{"compound": "InGaNAs", "space_group": "P3m1", "method": "DFT (r2SCAN)", "remark": "doubtful: it includes the strain energy of another functional's geometry", "ΔEf [eV/atom]": -0.2}
{"compound": "trigonal Ni3Co8Ir3", "space_group": "P3m1", "method": "DFT (PBE)", "ΔEf [eV/atom]": 0.1}
{"compound": "rhombohedral Co9WNbTa", "space_group": "R3m", "method": "DFT (PBEsol)", "ΔEf [eV/atom]": -0.2}
{"compound": "WMo3Te7S", "space_group": "Pm", "method": "MACE-MPA-0 (machine-learned potential)", "remark": "doubtful: it includes the strain energy of another functional's geometry", "ΔEf [eV/atom]": -0.3}
{"compound": "tetragonal MgSnO2", "space_group": "P4/nmm", "method": "MACE-MPA-0+D3(BJ) (machine-learned potential)", "ΔEf [eV/atom]": -1.9}
{"compound": "monoclinic ordered Ba0.25Sr0.75SiN2", "space_group": "Cm", "method": "DFT (PBEsol)", "ΔEf [eV/atom]": -1.3}
{"compound": "monoclinic KCsSe3", "space_group": "Cm", "method": "PET-OMat-S+D3(BJ) (machine-learned potential)", "ΔEf [eV/atom]": -0.8}
{"compound": "trigonal GaAl5P6", "space_group": "P31m", "method": "DFT (PBE)", "ΔEf [eV/atom]": -0.6}
{"compound": "monoclinic InSe", "experimental value": "InSe (phase not stated): formation enthalpy -118 kJ/mol (298.15 K)", "method": "PBE+D3(BJ)", "ΔEf [eV/atom]": -0.5}
{"compound": "epsilon-TaN", "space_group": "P-62m", "experimental value": "TaN (phase not stated): formation enthalpy -58.2 kcal/mol (298 K)", "method": "DFT (PBEsol)", "ΔEf [eV/atom]": -1.3}
{"compound": "triclinic ordered Cs2Sn0.5Ge0.5I3.5Cl2.5", "space_group": "P1", "method": "PET-OMAD-S (machine-learned potential)", "ΔEf [eV/atom]": -1.2}
{"compound": "orthorhombic ordered In0.25Al0.75Sb", "space_group": "Pmm2", "method": "PBE+D3(BJ)", "remark": "doubtful: it includes the strain energy of another functional's geometry", "ΔEf [eV/atom]": -0.1}